First-principles data

Task: estimate the r2SCAN+rVV10 on rev-vdW-DF2 geometries result for an ordered monolayer of the thiol C6HF5S (R-SH → RS* + H*, R = pentafluorophenyl, H* on a surface anion) on pristine (001) facet of monoclinic-phase WO3 (molecules packed at 3.69 per nm², 2 to a cell) (remark: this kind of calculation missed its lab check; such changes were mostly too negative; protons moved, so the layer isn't quite the equation's product).
Answer: Φ_coated − Φ_uncoated (step in E_vac at zero band bending) -0.24 eV

Q: What does HSE06 on r2SCAN geometries give for an O atom (bonded to 1 Ga and 3 Zn; 3.65 Å from the defect) at interstitial H (charge -1; as a hydroxyl; nearest metals Zn at 2.4 Å, Zn at 2.4 Å, Ga at 2.6 Å, In at 2.7 Å and Ga at 3.0 Å) in a-InGaZnO (In:Ga:Zn = 1:3:6) (remark: such values missed their lab check; a learned potential made the glass; metals trap two of the electrons, and in HSE06 such forms are almost never as stable as charge +1; includes a lasting rearrangement of the glass)?
A: The C_Q (e²qQ/h) of ¹⁷O is 2.74 MHz.

Q: What does GGA-PBEsol give for Ni-for-W substitution at the CSL interface of tetragonal WSi2(110) and TiN(111) (Ti-terminated) (one solute atom per 0.71 nm², with TiN strained 1.2% and 0.4% to fit a 4:9 surface-cell match at 0.2° rotation) (remark: the same calculation in r2SCAN missed its lab check; an idealized interface, with no sites tried inside the TiN; the conductor would break within itself first)?
A: The effect of solute on work of separation, per solute atom, Rice-Wang (positive = cohesion-enhancing, negative = embrittling), TiN-side fracture surface carrying the solute is 1.92 eV.

Q: What does LAK on r2SCAN geometries give for an O atom (bonded to 3 In; 2.94 Å from the defect) at an O vacancy with one H 3.4 Å away (charge -1; as H on metal; the missing O was bonded to 1 In, 1 Ga and 2 Zn; the metals nearest to the vacant site are In at 1.4 Å, In at 2.1 Å, In at 2.1 Å, Zn at 3.0 Å and Ga at 3.4 Å) in a-InGaZnO (In:Ga:Zn = 4:2:3) (remark: such values missed their lab check; a learned potential made the glass; metals trap two of the electrons, and in HSE06 such forms are almost never as stable as charge +1)?
A: The C_Q (e²qQ/h) of ¹⁷O is 4.06 MHz.

Task: estimate the rev-vdW-DF2 with spin-orbit coupling result for a bilayer of H-WSTe (S-W-Te from the bottom) on H-WSTe (Te-W-S from the bottom) in AbA BcB stacking (sites lettered from the bottom, anions in capitals) (remark: not checked against measurements).
Answer: energy spacing between the highest and second-highest valence bands at K 88 meV and mean on-site electrostatic potential of the top layer with respect to that of the bottom layer -86.5 mV

Task: estimate the r2SCAN meta-GGA result for Os_Ga in GaP (μ_tot(q = 0) = 1 μB, μ_tot(q = -1) = 2 μB) (remark: the spin is unsure; this method missed its lab check).
Answer: ε(0/-1) − E_v 1.29 eV and E_c − ε(0/-1) 0.56 eV

Q: What does transition-state theory on RPBE with PBEsol's prefactor give for a lone Ti adatom at a B-type step edge on the Ti(0001) surface (remark: the same calculation in r2SCAN+rVV10 missed its lab check on barriers; functionals disagree on its spin)?
A: The per-path rate constant for interlayer hopping down the step at 25 °C is 8.2e-10 s⁻¹, the per-path rate constant for interlayer hopping down the step at 100 °C is 1.7e-05 s⁻¹, the per-path rate constant for interlayer hopping down the step at 250 °C is 1.4 s⁻¹ and the per-path rate constant for interlayer hopping down the step at 400 °C is 740 s⁻¹.

Q: What does LAK on r2SCAN geometries give for a Zn atom (bonded to 5 O; 3.00 Å from the defect) at interstitial H (charge -1; as H on metal; nearest metals Zn at 1.7 Å, Zn at 1.8 Å, Zn at 2.8 Å, Zn at 3.0 Å and In at 3.0 Å) in a-InGaZnO (In:Ga:Zn = 1:1:2) (remark: such values missed their lab check; a learned potential made the glass; usually not the lowest form at this charge)?
A: The ⁶⁷Zn quadrupolar coupling constant C_Q is 15.4 MHz.

Q: What does r2SCAN meta-GGA give for (111) cleavage of F2Sr [#225] (fluorite lattice, both fracture surfaces ending in F layers, originally 1.67 Å apart) (remark: not checked against measurements)?
A: The relaxed work of separation W_sep in the 1×1 surface cell (both surfaces combined) is 0.881 J m-2, the unrelaxed cleavage energy (total for both faces) is 0.888 J m-2, the ideal cleavage strength (rigid separation) is 7.82 GPa, the opening displacement at peak traction is 0.41 Å and the unrelaxed cleavage energy per broken bond is 0.16 eV.

Task: estimate the GGA-PBEsol result for interstitial O at the Σ7 (21-30) twin boundary in WC-type TaN (one segregated atom for every 0.90 nm² of boundary) (remark: not checked against measurements).
Answer: ΔE_seg for the preferred segregation site, vs an interstitial site in bulk TaN (<0 = bound) -4.01 eV

Q: What does HSE06 hybrid DFT give for O vacancy in amorphous In–Ga–Zn–O with a cation ratio In:Ga:Zn of 4:1:1 (model 5 (174 atoms/cell)) (remark: a learned potential made the glass; not checked against measurements; a lower path may be missing)?
A: The long-range migration enthalpy E_m from the ground-state site, q = +2 is 1.48 eV.

Q: What does HSE06 on r2SCAN geometries give for an O atom (neighbours Ga at 1.87 Å (which has 4 O), Zn at 2.13 Å (5 O), Ga at 2.19 Å (5 O), In at 2.26 Å (6 O); 2.6 Å from the defect) at an O vacancy (charge +2; the missing O was bonded to 1 In and 2 Ga; nearest metals In at 2.2 Å, Ga at 2.4 Å, Ga at 2.8 Å, Ga at 2.9 Å and Zn at 3.0 Å) in a-InGaZnO (In:Ga:Zn = 1:3:2) (remark: such values missed their lab check; a learned potential made the glass)?
A: The C_Q (e²qQ/h) of ¹⁷O is -3.79 MHz and the electric-field-gradient (EFG) asymmetry η is 0.34.

Task: estimate the DD-PBE0 on HSE06 geometries result for the (Zr_Hf + In_Hf) complex in m-HfO2 (charge 0, spin 1/2, about C1 symmetry, nucleus: Hf with 7 O at 2.05 to 2.24 Å, 2.11 Å from the atom with the most spin) (remark: the isotropic part lacks core polarization).
Answer: Hf-177 isotropic HFCC -15.4 MHz and dipolar ¹⁷⁷Hf hyperfine coupling constant T (A∥ = a_iso + 2T) -0.62 MHz

Task: estimate the HSE06 hybrid DFT result for near-interfacial aluminum vacancy in the Al2O3/Al0.25Ga0.75N(0001) system (0.8 Å into the Al0.25Ga0.75N from interface 1, the Ga face, (0001), of Al0.25Ga0.75N against Al2O3, at a site bonded to 3 N + 1 O, Fermi level at the VBM of Al0.25Ga0.75N, against fcc Al) (remark: one site in one model; the defect moves or rebonds away from this site; includes a wider rearrangement of the stack; not converged with the cell's size; a hybrid's energy for a metal is a doubtful reference; not checked against measurements).
Answer: formation energy, charge state +4 3.55 eV and formation energy, charge state +3 3.82 eV

Q: What does r2SCAN meta-GGA give for a Zn atom (with a share of the trapped electrons; neighbours O at 1.94, 1.99 and 2.11 Å; nearest metal Ga at 2.40 Å; 1.74 Å from the defect) at an O vacancy with one H 3.8 Å away (charge -1; as H on metal; the missing O was bonded to 2 Ga and 1 Zn; the metals nearest to the vacant site are Zn at 1.7 Å, Ga at 1.8 Å, Zn at 2.1 Å, Zn at 2.4 Å and Zn at 2.8 Å) in amorphous Ga-Zn oxide (Ga:Zn = 1:2) (remark: a learned potential made the glass; metals trap two of the electrons, and in HSE06 such forms are almost never as stable as charge +1)?
A: The number of s electrons gained within the atom's sphere on introducing the defect is 0.06.

Task: estimate the harmonic transition-state theory on RPBE//rev-vdW-DF2 result for the dissociation of adsorbed Al(CH3)2Cl into adsorbed Al(CH3)Cl and CH3 on the Al/Ir-terminated IrAl(110) surface bearing 2.9 PF3 per nm² (surface cell area 1.02 nm²) (remark: a bond is so stretched that an adsorbate may be little more than its pieces; it may split as it lands; the saddle has no imaginary mode on a rigid slab; may be too fast, as any rise to the separated fragments isn't counted).
Answer: log10 of the forward rate constant in s⁻¹ at 200 °C 10.7, log10 of the forward rate constant in s⁻¹ at 300 °C 11.1 and log10 of the forward rate constant in s⁻¹ at 400 °C 11.4